Computed values

At the PBEsol level, BaMg2O3 (Immm) (+1.6% biaxial strain in the (100) plane, other dimensions held) shows a strain-induced change in total energy of 4.908 meV per atom and an average in-plane stress (σxx + σyy)/2 (tensile > 0) of 3.947 GPa. According to PBEsol, RhAsS (P2_13) (remark: without LO-TO splitting) has a highest-frequency Γ mode without LO–TO splitting of 379 cm^-1. According to r2SCAN, Sc3InAl2N6 (P3m1) has a lattice parameter a of 3.101 Å, a c-axis lattice parameter of 15.21 Å, a ρ of 5.082 g/cm^3 and a mean distance to the closest neighbouring atom of 2.175 Å. According to r2SCAN, InAl3N3P (Pm) (biaxially strained by -2.25% in the (001) plane) has a strain-induced change in total energy of 13.60 meV per atom and an average in-plane stress (σxx + σyy)/2 (tensile > 0) of -7.066 GPa. According to PBEsol, PdAuNiIn (Pmmm) has a lowest zone-centre optic mode frequency (negative when imaginary) of 91.41 cm^-1, an EPC constant λ of 0.114 and an electron mean free path at room temperature of 22.90 nm. At the rMS-RPBEl level, MnBi2O6 (P-31m) (remark: not the ground state) shows a net magnetic moment μ of 0.31 μB per atom. At the r2SCAN level, Sr3PbO4 (Amm2) (biaxially strained by +3% in the (100) plane) shows a lattice parameter a of 5.056 Å, a cell parameter along the b axis of 7.629 Å, a c-axis lattice parameter of 7.534 Å, a ρ of 6.103 g/cm^3, a mean distance to the closest neighbouring atom of 2.439 Å and a shortest center-to-vertex distance in the Pb coordination polyhedron of 2.274 Å. At the PET-MAD-S 1.6 (machine-learned potential) level, In5GaP5Bi (Pmm2) shows a VRH shear modulus G of 25.81 GPa, an E_VRH of 67.81 GPa, a Poisson's ratio (Voigt–Reuss–Hill average) of 0.314, a polycrystalline longitudinal elastic wave velocity vl of 4.249 km/s, an aggregate shear-wave velocity VS of 2.215 km/s and a ΘD (elastic) of 247.5 K. At the rev-vdW-DF2 level, Sr3CaRh6Mg2 (R3m) (remark: doubtful: the average over energy may be far from the value at the Fermi level itself, and can even change the other way) shows a density of states N(E) averaged over approximately EF ± 0.4 eV of 0.945 states/eV per atom. According to PBEsol, Nb2Si (I4/mcm) (using the Mo2Si cell parameters) has a phonon contribution to the basal-plane electrical resistivity at room temperature of 37.42 micro-ohm cm, a phonon-limited resistivity along the c axis at room temperature of 20.53 micro-ohm cm, an EPC constant λ of 0.440 and an electron mean free path at room temperature of 4.957 nm. According to WC, HfTi2Mg (P4/mmm) has a calculated energy gap of 0.00 eV. At the PBEsol level, Hf2Pd3Ag (P4mm) (+1% uniaxial strain along [001], other dimensions held) shows a lowest zone-centre optic mode frequency (negative when imaginary) of 78.09 cm^-1.